First-principles data

| Crystal | Space group | System | Functional | Result |
|---|---|---|---|---|
| CrNb3(PO4)6 | R3 | at 300 K | r2SCAN+U | four phonon percent of heat carrying phonons scattering 12; tunnelling percent of conductivity 33 |
| itsiite (Ba2CaSi4B2O14) | - | T/K = 300 | r2SCAN | four phonon percent of heat carrying phonons scattering 9; tunnelling percent of conductivity 27 |
| BaV3O8 | P21/m | at 300 K | r2SCAN+U | four phonon percent of heat carrying phonons scattering 11; tunnelling percent of conductivity 37 |
| HgPdP2O7 | C2/c, no. 15 | T/K = 300 | r2SCAN | four phonon percent of heat carrying phonons scattering 22; tunnelling percent of conductivity 16 |
| Ca10(PO4)6Se | P-3, no. 147 | T/K = 300 | r2SCAN | four phonon percent of heat carrying phonons scattering 14; tunnelling percent of conductivity 43 |
| KNa2YSi6O15 | Imma, no. 74 | T/K = 300 | r2SCAN | four phonon percent of heat carrying phonons scattering 24 |
| BaCa(CO3)2 | P321 | at 300 K | r2SCAN | four phonon percent of heat carrying phonons scattering 11; tunnelling percent of conductivity 24 |
| davidlloydite (Zn3(AsO4)2·4H2O) | - | T/K = 300 | r2SCAN | four phonon percent of heat carrying phonons scattering 9; tunnelling percent of conductivity 12 |
| Rb2SnSbH | P21/m | at 300 K | r2SCAN+rVV10 | four phonon percent of heat carrying phonons scattering 18 |
| Al(OH)3 (aluminum hydroxide) | P2_12_12_1, no. 19 | T/K = 300 | r2SCAN | four phonon percent of heat carrying phonons scattering 5; tunnelling percent of conductivity 3 |
| SrMo3O6(PO4)2 | P21/m | at 300 K | r2SCAN+U | four phonon percent of heat carrying phonons scattering 10; tunnelling percent of conductivity 18 |
| K2AuPO4 | P2_1/m, no. 11 | T/K = 300 | r2SCAN | four phonon percent of heat carrying phonons scattering 13; tunnelling percent of conductivity 18 |
| NASICON-type BaZr4(PO4)6 | - | T/K = 300 | r2SCAN | four phonon percent of heat carrying phonons scattering 17; tunnelling percent of conductivity 42 |
| AlNbO4 (aluminum niobate) | I4_1md, no. 109 | T/K = 300 | r2SCAN | four phonon percent of heat carrying phonons scattering 18; tunnelling percent of conductivity 20 |
| Mg4P6N12Se | I-43m, no. 217 | T/K = 300 | r2SCAN | four phonon percent of heat carrying phonons scattering 3; tunnelling percent of conductivity 1 |
| MgCN2 (magnesium cyanamide) | I-42d, no. 122 | T/K = 300 | r2SCAN | four phonon percent of heat carrying phonons scattering 6; tunnelling percent of conductivity 9 |
| FeVMoO7 | P-1, no. 2 | T/K = 300 | r2SCAN+U | four phonon percent of heat carrying phonons scattering 16; tunnelling percent of conductivity 25 |
| LiLa(CO3)2 | C2/c, no. 15 | T/K = 300 | r2SCAN | four phonon percent of heat carrying phonons scattering 6; tunnelling percent of conductivity 10 |
| CsZnBP2O8 | P-1, no. 2 | T/K = 300 | r2SCAN | four phonon percent of heat carrying phonons scattering 8; tunnelling percent of conductivity 23 |
| NaZnPO4 (sodium zinc phosphate) | P2_1/c, no. 14 | T/K = 300 | r2SCAN | four phonon percent of heat carrying phonons scattering 11; tunnelling percent of conductivity 14 |
| α-CdSO4 | Pmn21 | at 300 K | r2SCAN | four phonon percent of heat carrying phonons scattering 18; tunnelling percent of conductivity 17 |
| CH4LiN3 (lithium guanidinate) | P2_1/c, no. 14 | T/K = 300 | r2SCAN+rVV10 | four phonon percent of heat carrying phonons scattering 10; tunnelling percent of conductivity 9 |
| PbB5O7F3 | Cmc2_1, no. 36 | T/K = 300 | r2SCAN | four phonon percent of heat carrying phonons scattering 14; tunnelling percent of conductivity 24 |
| Pt(NO3)2 (platinum(II) nitrate) | P2_1/c, no. 14 | T/K = 300 | r2SCAN+rVV10 | four phonon percent of heat carrying phonons scattering 8; tunnelling percent of conductivity 3 |